* NaRhSe2 (space group R-3m): HISS atomic volume 20 Å³/atom
* In4GaP4Bi (space group Imm2): PET-MAD-S 1.6 (machine-learned potential) K0 60 GPa
* CaO2 (space group Immm), under 10 GPa: r2SCAN (remark: without LO-TO splitting) highest optical phonon frequency at Γ 943 cm-1
* BiSeBr (space group P63mc), +2.25% biaxial strain in the (0001) plane, other dimensions held: rVV10 lowest optical phonon frequency at Γ (imaginary shown as negative) 18.18 cm-1